Simulation summary

Ti5Sn4 [#193], neutral titanium vacancy (7-fold site), 36-atom supercell, Ti-rich conditions by HSE (remark: doubtful: it includes the strain energy of another functional's geometry) -> defect formation enthalpy ΔHf 1.43 eV
orthorhombic BaCu2S2, neutral sulfur vacancy (site 2 of 2), 40-atom supercell, elemental reference states by r2SCAN+D4 -> defect formation enthalpy ΔHf 3.65 eV
Pd5Au2Cu [#55], neutral gold-on-copper antisite defect, 32-atom supercell, elemental reference states by GGA-PBEsol -> defect formation enthalpy ΔHf 0.15 eV
In2Ga3N5 [I-4m2], neutral Ga interstitial, 50-atom cell, from the pure elements by r²SCAN -> defect formation enthalpy ΔHf 5.80 eV
V4C3 [Cmmm], neutral H interstitial, 28-atom cell, C-rich by GGA-PBEsol -> defect formation enthalpy ΔHf -0.68 eV
NbMo3C2N2 [#187], neutral molybdenum vacancy (next to 3 C and 3 N), 32-atom supercell, elemental reference states by GGA-PBEsol -> defect formation enthalpy ΔHf 4.10 eV
AgCu3 [#123], neutral copper vacancy (next to 12 Cu), 32-atom supercell, Cu-rich conditions by HSE (remark: doubtful: it includes the strain energy of another functional's geometry) -> defect formation enthalpy ΔHf 0.89 eV
RhIn2 [#140], neutral indium-on-rhodium antisite defect, 24-atom supercell, Rh-rich conditions by r2SCAN+SOC (remark: doubtful: it includes the strain energy of another functional's geometry) -> defect formation enthalpy ΔHf 2.79 eV
W2MoVTe8 [#156], neutral tellurium vacancy (site 2 of 8), 36-atom supercell, elemental reference states by PET-OMat-S (machine-learned potential) (remark: doubtful: it includes the strain energy of another functional's geometry) -> defect formation enthalpy ΔHf 0.79 eV
MoPtNi2 [I4/mmm], neutral Mo vacancy, 32-atom cell, from the pure elements by MACE-MPA-0 (machine-learned potential) -> defect formation enthalpy ΔHf 1.35 eV
Sc2SbTe [R-3m], neutral Sb vacancy, 28-atom cell, from the pure elements by DFT-LDA (remark: doubtful: it includes the strain energy of another functional's geometry) -> defect formation enthalpy ΔHf 3.76 eV
CdSb6S8I4 [P-1], neutral S interstitial, 38-atom cell, from the pure elements by GGA-PBEsol (remark: doubtful: this method may have relaxed the cell to another structure than the given one) -> defect formation enthalpy ΔHf 0.65 eV
In3AlP3As [#25], neutral aluminum vacancy, 32-atom supercell, elemental reference states by r2SCAN+D4 -> defect formation enthalpy ΔHf 5.32 eV
NbWS4 [R3m], neutral W-on-Nb antisite (site 2 of 2), 36-atom cell, from the pure elements by r²SCAN (remark: doubtful: it includes the strain energy of another functional's geometry) -> defect formation enthalpy ΔHf 0.72 eV
Mg3Y3PtPd2 [#157], neutral magnesium-on-palladium antisite defect, 54-atom supercell, elemental reference states by MACE-MPA-0 (machine-learned potential) -> defect formation enthalpy ΔHf 2.29 eV
Y2Sc3AlN6 [#5], neutral yttrium vacancy (site 1 of 2), 48-atom supercell, elemental reference states by HSE (remark: doubtful: it includes the strain energy of another functional's geometry) -> defect formation enthalpy ΔHf 9.65 eV
TaNiTe2 [Pmna], neutral Ni interstitial, 32-atom cell, from the pure elements by rVV10 -> defect formation enthalpy ΔHf 0.68 eV
ZrSHBr, neutral zirconium vacancy in a sheet, 48-atom supercell, elemental reference states by r2SCAN+rVV10 -> defect formation enthalpy ΔHf 6.05 eV
La2Rh3AuGa4 [#115], neutral gold-on-lanthanum antisite defect, 30-atom supercell, elemental reference states by SevenNet-0 (machine-learned potential) -> defect formation enthalpy ΔHf 3.06 eV
YSc4CuS8 [#160], neutral sulfur vacancy (next to 4 Sc), 28-atom supercell, elemental reference states by SCAN+rVV10 (remark: doubtful: it includes the strain energy of another functional's geometry) -> defect formation enthalpy ΔHf 5.04 eV
Ba2Pt4Ga3Sb [#21], neutral antimony-on-platinum antisite defect (site 1 of 3), 30-atom supercell, elemental reference states by r2SCAN+rVV10 (remark: doubtful: it includes the strain energy of another functional's geometry) -> defect formation enthalpy ΔHf 0.85 eV
Ir6CoGa5 [#71], neutral iridium vacancy (8-fold site), 24-atom supercell, elemental reference states by OFR2 (remark: doubtful: it includes the strain energy of another functional's geometry) -> defect formation enthalpy ΔHf 0.51 eV
W3MoS3Te5 [#1], neutral sulfur vacancy (site 3 of 3), 24-atom supercell, elemental reference states by r2SCAN+rVV10 -> defect formation enthalpy ΔHf 4.06 eV
La5Ir2Sb [#69], neutral lanthanum vacancy (3-fold site), 32-atom supercell, elemental reference states by r2SCAN+D3(BJ)-ATM -> defect formation enthalpy ΔHf 1.84 eV